Calculated properties

Formula & System & Method & Remark & Result \\
\hline
Y in place of Hf paired with a vacancy of O at the 180° domain wall on (010) in polar orthorhombic (Pca21) HfO2 & with the tetragonal pattern reversed and the polar layers in register, which is locally Pbca, charge +1, defect at (0, 0, 0) and (0.25, -0.25, 0.25) of the non-polar parent's cell, 3-fold O site, one defect per 53 Å² of wall, wall moving with oxygen crossing the cation plane & r²SCAN on r²SCAN+rVV10 geometries & not checked against measurements; uncorrected for its images' field, which can attract the wall & energy barrier for the DW to step through the point defect, easy direction of motion 0.982 eV; harder-direction activation barrier for a domain-wall step across the defect 1.073 eV; overall activation energy for the domain wall to cross the defect, easier direction 1.043 eV; highest overall energy barrier for domain-wall motion past the defect in the harder direction 1.073 eV \\
Al on the Ga site at the 180° domain boundary on the (10$\bar{1}$0) plane in wurtzite GaN & IDB* (zigzag) domain wall, total defect charge q = 0, one per 99 Å² of wall area, no bowing or kinks during wall motion & PBEsol on r²SCAN+rVV10 geometries & not checked against measurements & energy barrier for the DW to step through the point defect, easy direction of motion 3.352 eV; harder-direction activation barrier for a domain-wall step across the defect 3.371 eV; overall activation energy for the domain wall to cross the defect, easier direction 3.356 eV; highest overall energy barrier for domain-wall motion past the defect in the harder direction 3.371 eV; domain-wall motion barrier without the defect, for the same wall area 3.305 eV \\
Zr impurity replacing Hf at the 180° DW on (100) in the polar o-phase (Pca2_1) of Hf$_{0.5}$Zr$_{0.5}$O$_2$ & wall propagation with O ions staying in their original cation tetrahedra, tetragonal pattern conserved, in-register polar layers, layer-by-layer cation alternation along the c axis, defect in charge state 0 at (0, 0, 0) of the nonpolar parent phase's cell, 1 defect per 51 Å² of domain wall & r²SCAN+rVV10 & not checked against measurements; the fixed cell favours places midway through a step; depends on the cell's width & energy barrier for the DW to step through the point defect, easy direction of motion 0.226 eV; harder-direction activation barrier for a domain-wall step across the defect 0.226 eV; overall activation energy for the domain wall to cross the defect, easier direction 0.289 eV; highest overall energy barrier for domain-wall motion past the defect in the harder direction 0.289 eV \\
C in place of N at the 180° domain wall on (11-20) in wurtzite AlN & the armchair inversion boundary, charge -1, one defect per 107 Å² of wall, wall moving held flat & PBEsol on r²SCAN+rVV10 geometries & not checked against measurements; uncorrected for its images' field, which can attract the wall & energy barrier for the DW to step through the point defect, easy direction of motion 1.720 eV; harder-direction activation barrier for a domain-wall step across the defect 1.720 eV; overall activation energy for the domain wall to cross the defect, easier direction 1.920 eV; highest overall energy barrier for domain-wall motion past the defect in the harder direction 1.921 eV \\
substitutional N_O at the 180° domain boundary on (100) in tetragonal BaTiO$_3$ & a and b locked to those of SrTiO$_3$, defect with q = -1 at (0.5, 0.5, 0) (non-polar parent cell, fractional), A$_{wall}$ = 65 Å² per defect, flat-wall switching path & PBEsol on r²SCAN+rVV10 geometries & not checked against measurements; uncorrected for its images' field, which can attract the wall & energy barrier for the DW to step through the point defect, easy direction of motion 0.257 eV; harder-direction activation barrier for a domain-wall step across the defect 0.257 eV; overall activation energy for the domain wall to cross the defect, easier direction 0.317 eV; highest overall energy barrier for domain-wall motion past the defect in the harder direction 0.318 eV \\
O on the N site at the 180° domain boundary on the (10$\bar{1}$0) plane in wurtzite AlN & zigzag IDB*, +4% biaxial strain perpendicular to c, q = +1, 94 Å² of wall per defect, moving wall constrained to stay flat & HSE06 on r²SCAN+rVV10 geometries & not checked against measurements; uncorrected for its images' field, which can attract the wall & energy barrier for the DW to step through the point defect, easy direction of motion 1.842 eV; harder-direction activation barrier for a domain-wall step across the defect 1.991 eV; overall activation energy for the domain wall to cross the defect, easier direction 2.079 eV; highest overall energy barrier for domain-wall motion past the defect in the harder direction 2.082 eV \\
La in place of Ga at the 180° domain wall on (10-10) in wurtzite GaN & the zigzag inversion boundary IDB*, charge 0, one defect per 99 Å² of wall, wall moving held flat & r²SCAN on r²SCAN+rVV10 geometries & not checked against measurements & energy barrier for the DW to step through the point defect, easy direction of motion 3.469 eV; harder-direction activation barrier for a domain-wall step across the defect 3.750 eV; overall activation energy for the domain wall to cross the defect, easier direction 3.617 eV; highest overall energy barrier for domain-wall motion past the defect in the harder direction 3.750 eV; domain-wall motion barrier without the defect, for the same wall area 3.418 eV \\
Al_Hf–V_O complex at the 180° (010) domain wall in orthorhombic Pca2_1 Hf$_{0.5}$Zr$_{0.5}$O$_2$ & wall: locally Pbca with tetragonal pattern reversed and polar layers in register, cation order: alternating planes along c, charge: +1, defect positions: (0, 0, 0) and (-0.25, -0.25, 0.25) in nonpolar parent cell, site: O (CN 3), wall area per complex: 53 Å², wall motion: O crosses cation plane & LDA on r²SCAN+rVV10 geometries & not checked against measurements; uncorrected for its images' field, which can attract the wall & energy barrier for the DW to step through the point defect, easy direction of motion 0.463 eV; harder-direction activation barrier for a domain-wall step across the defect 0.478 eV; overall activation energy for the domain wall to cross the defect, easier direction 1.016 eV; highest overall energy barrier for domain-wall motion past the defect in the harder direction 1.049 eV \\
Hf on the Al site at the 180° domain boundary on the (10$\bar{1}$0) plane in wurtzite AlN & zigzag IDB*, +2% biaxial strain perpendicular to c, q = +1, 93 Å² of wall per defect, moving wall constrained to stay flat & r²SCAN+rVV10 & not checked against measurements; uncorrected for its images' field, which can attract the wall & energy barrier for the DW to step through the point defect, easy direction of motion 2.275 eV; harder-direction activation barrier for a domain-wall step across the defect 2.313 eV; overall activation energy for the domain wall to cross the defect, easier direction 2.593 eV; highest overall energy barrier for domain-wall motion past the defect in the harder direction 2.641 eV \\
a proton bound to O at the 180° domain wall on (11-20) in R3c LiTaO3 & the Y wall, charge +1, defect at (0.625, 0.875, 0.25) of the non-polar parent's rhombohedral cell, one defect per 81 Å² of wall & HSE06 on r²SCAN+rVV10 geometries & not checked against measurements; the defect changes its form as the wall passes; uncorrected for its images' field, which can attract the wall & energy barrier for the DW to step through the point defect, easy direction of motion 0.074 eV; harder-direction activation barrier for a domain-wall step across the defect 0.103 eV; overall activation energy for the domain wall to cross the defect, easier direction 0.542 eV; highest overall energy barrier for domain-wall motion past the defect in the harder direction 0.576 eV \\
hydrogen ion (proton) bound to O at the 180° ferroelectric domain wall on (100) in polar orthorhombic (Pca2₁) Hf$_{0.5}$Zr$_{0.5}$O$_2$ & with the tetragonal pattern reversed and the polar layers in register, cations ordered in planes that alternate along c, charge +1, defect at (0.25, 0.75, 0.25) of the non-polar parent's cell, 3-fold O site, one defect per 51 Å² of wall, wall moving with oxygen crossing the cation plane & r²SCAN+rVV10 & not checked against measurements; uncorrected for its images' field, which can attract the wall & energy barrier for the DW to step through the point defect, easy direction of motion 0.014 eV; harder-direction activation barrier for a domain-wall step across the defect 0.239 eV; overall activation energy for the domain wall to cross the defect, easier direction 0.463 eV; highest overall energy barrier for domain-wall motion past the defect in the harder direction 0.477 eV \\
Y in place of Al at the 180° domain wall on (21-30) in wurtzite AlN & an IDB* with a kink every 2½ cells, whose step moves those kinks, at +4% biaxial strain across the polar axis, charge 0, one defect per 83 Å² of wall & r²SCAN+rVV10 & not checked against measurements & energy barrier for the DW to step through the point defect, easy direction of motion 0.486 eV; harder-direction activation barrier for a domain-wall step across the defect 0.503 eV; overall activation energy for the domain wall to cross the defect, easier direction 0.852 eV; highest overall energy barrier for domain-wall motion past the defect in the harder direction 0.899 eV; domain-wall motion barrier without the defect, for the same wall area 0.665 eV \\